DFT results

At the r2SCAN level, Zr2NiSi (P21/m) shows a unscreened plasma energy of free electrons of 3.31 eV, a least unscreened plasma energy over polarisations of 2.74 eV, a lowest plasmon of 16.99 eV, a plasmonic quality −ε1/ε2 at 633 nm of 0.06, a sunlight absorbed by an opaque piece of 45 % and a daylight through a 10 nm film of 33 %.

At the r2SCAN level, YIr2Ga3 (Cmcm) shows a unscreened plasma energy of free electrons of 4.53 eV, a least unscreened plasma energy over polarisations of 3.97 eV, a lowest plasmon of 15.19 eV, a plasmonic quality −ε1/ε2 at 633 nm of 0.16, a sunlight absorbed by an opaque piece of 44 % and a daylight through a 10 nm film of 31 %.

According to r2SCAN, SrZn2Ga2 (I4/mmm) has a unscreened plasma energy of free electrons of 6.62 eV, a least unscreened plasma energy over polarisations of 5.73 eV, a lowest plasmon of 12.09 eV, a plasmonic quality −ε1/ε2 at 633 nm of 1.2, a sunlight absorbed by an opaque piece of 33 % and a daylight through a 10 nm film of 35 %.

According to r2SCAN, LiCuZn6 (Pmm2) has a unscreened plasma energy of free electrons of 7.89 eV, a least unscreened plasma energy over polarisations of 7.71 eV, a lowest plasmon of 12.13 eV, a sunlight absorbed by an opaque piece of 25 %, a daylight through a 10 nm film of 13 % and a width of hyperbolic range of 0.00 eV.

According to r2SCAN, Pd4AuHgAs (P4/mmm) has a unscreened plasma energy of free electrons of 4.24 eV, a least unscreened plasma energy over polarisations of 4.07 eV, a plasmonic quality −ε1/ε2 at 633 nm of 0.29, a sunlight absorbed by an opaque piece of 39 %, a daylight through a 10 nm film of 24 % and a width of hyperbolic range of 0.00 eV.

According to r2SCAN, YSc3Ag2 (Pmc21) has a unscreened plasma energy of free electrons of 1.66 eV, a least unscreened plasma energy over polarisations of 1.41 eV, a lowest plasmon of 12.05 eV, a plasmonic quality −ε1/ε2 at 633 nm of 0.20, a sunlight absorbed by an opaque piece of 45 % and a daylight through a 10 nm film of 33 %.

At the r2SCAN level, ErAu3 (Pmmn) shows a unscreened plasma energy of free electrons of 5.06 eV, a least unscreened plasma energy over polarisations of 4.55 eV, a lowest plasmon of 12.54 eV, a plasmonic quality −ε1/ε2 at 633 nm of 0.57, a sunlight absorbed by an opaque piece of 35 % and a daylight through a 10 nm film of 33 %.

According to r2SCAN, Ag4AuIn (C2/m) has a unscreened plasma energy of free electrons of 8.16 eV, a least unscreened plasma energy over polarisations of 7.83 eV, a plasmonic quality −ε1/ε2 at 633 nm of 2.7, a sunlight absorbed by an opaque piece of 17 %, a daylight through a 10 nm film of 40 % and a width of hyperbolic range of 0.00 eV.

According to r²SCAN+U, BaFeF6 (R-3m) has a unscreened plasma energy of free electrons of 1.39 eV, a least unscreened plasma energy over polarisations of 1.21 eV, a lowest plasmon of 1.06 eV, a width of clear window above plasmon of 0.72 eV, a sunlight absorbed by an opaque piece of 86 % and a daylight through a 10 nm film of 86 %.

At the r2SCAN level, LaCu4Ga (Cmmm) shows a unscreened plasma energy of free electrons of 5.05 eV, a least unscreened plasma energy over polarisations of 4.31 eV, a lowest plasmon of 12.31 eV, a plasmonic quality −ε1/ε2 at 633 nm of 1.0, a sunlight absorbed by an opaque piece of 33 % and a daylight through a 10 nm film of 42 %.

At the r2SCAN level, La3Cu4Zn7 (C2/m) shows a unscreened plasma energy of free electrons of 3.47 eV, a least unscreened plasma energy over polarisations of 2.87 eV, a lowest plasmon of 12.56 eV, a plasmonic quality −ε1/ε2 at 633 nm of 0.54, a sunlight absorbed by an opaque piece of 33 % and a daylight through a 10 nm film of 24 %.

According to r2SCAN, Mg3ZrCu4 (R-3m) has a unscreened plasma energy of free electrons of 4.56 eV, a least unscreened plasma energy over polarisations of 4.11 eV, a lowest plasmon of 13.82 eV, a plasmonic quality −ε1/ε2 at 633 nm of 0.51, a sunlight absorbed by an opaque piece of 33 % and a daylight through a 10 nm film of 30 %.

At the r2SCAN level, Mg6AuBi2 (P-62m) shows a unscreened plasma energy of free electrons of 3.20 eV, a least unscreened plasma energy over polarisations of 2.10 eV, a lowest plasmon of 12.35 eV, a sunlight absorbed by an opaque piece of 44 %, a daylight through a 10 nm film of 14 % and a width of hyperbolic range of 0.19 eV.

According to r2SCAN, Mg3HfZn4 (I4/mmm) has a unscreened plasma energy of free electrons of 4.65 eV, a lowest plasmon of 12.90 eV, a plasmonic quality −ε1/ε2 at 633 nm of 0.28, a sunlight absorbed by an opaque piece of 37 %, a daylight through a 10 nm film of 20 % and a width of hyperbolic range of 0.00 eV.

At the r2SCAN level, YAuZnIn (F-43m) shows a unscreened plasma energy of free electrons of 6.18 eV, a lowest plasmon of 12.56 eV, an interband onset of 0.38 eV, a plasmonic quality −ε1/ε2 at 633 nm of 0.77, a sunlight absorbed by an opaque piece of 34 % and a daylight through a 10 nm film of 23 %.

According to r2SCAN, RuIrZnSn (F-43m) has a unscreened plasma energy of free electrons of 6.07 eV, a lowest plasmon of 18.02 eV, a sunlight absorbed by an opaque piece of 46 %, a daylight through a 10 nm film of 28 % and a mean interband ε2 from 800 to 2500 nm of 9.1.

According to r2SCAN, YMgRh4Ga2 (P4/mmm) has a unscreened plasma energy of free electrons of 3.86 eV, a lowest plasmon of 14.82 eV, a sunlight absorbed by an opaque piece of 47 %, a daylight through a 10 nm film of 25 %, a width of hyperbolic range of 0.00 eV and a mean interband ε2 from 800 to 2500 nm of 27.

According to r²SCAN+rVV10, AgSnSe (P21/c) has a unscreened plasma energy of free electrons of 3.07 eV, a least unscreened plasma energy over polarisations of 1.39 eV, a lowest plasmon of 14.32 eV, a sunlight absorbed by an opaque piece of 56 %, a daylight through a 10 nm film of 30 % and a width of hyperbolic range of 0.61 eV.

According to r2SCAN, LaMn2Ni3 (P6/mmm) has a unscreened plasma energy of free electrons of 4.17 eV, a least unscreened plasma energy over polarisations of 3.70 eV, a lowest plasmon of 9.81 eV, a plasmonic quality −ε1/ε2 at 633 nm of 0.14, a sunlight absorbed by an opaque piece of 41 % and a daylight through a 10 nm film of 24 %.

At the r2SCAN level, ScFe4In (F-43m) shows a unscreened plasma energy of free electrons of 3.08 eV, a lowest plasmon of 14.38 eV, a plasmonic quality −ε1/ε2 at 633 nm of 0.25, a sunlight absorbed by an opaque piece of 39 %, a daylight through a 10 nm film of 28 % and a mean interband ε2 from 800 to 2500 nm of 53.

At the r²SCAN+rVV10 level, TlCuAsSe3 (P21/m) shows a unscreened plasma energy of free electrons of 2.07 eV, a least unscreened plasma energy over polarisations of 1.01 eV, a lowest plasmon of 15.65 eV, a sunlight absorbed by an opaque piece of 58 %, a daylight through a 10 nm film of 24 % and a width of hyperbolic range of 0.00 eV.

According to r2SCAN, SrAgZnGa2 (I-4m2) has a unscreened plasma energy of free electrons of 5.78 eV, a least unscreened plasma energy over polarisations of 5.40 eV, a lowest plasmon of 11.93 eV, a plasmonic quality −ε1/ε2 at 633 nm of 0.26, a sunlight absorbed by an opaque piece of 36 % and a daylight through a 10 nm film of 31 %.

At the r2SCAN level, Mg4AlSn (P4/mmm) shows a unscreened plasma energy of free electrons of 4.35 eV, a least unscreened plasma energy over polarisations of 4.02 eV, a lowest plasmon of 1.29 eV, a width of clear window above plasmon of 0.00 eV, a sunlight absorbed by an opaque piece of 46 % and a daylight through a 10 nm film of 11 %.

At the r2SCAN level, ZrRu4Al3 (P4/mmm) shows a unscreened plasma energy of free electrons of 5.06 eV, a least unscreened plasma energy over polarisations of 4.97 eV, a sunlight absorbed by an opaque piece of 45 %, a daylight through a 10 nm film of 42 % and a mean interband ε2 from 800 to 2500 nm of 24.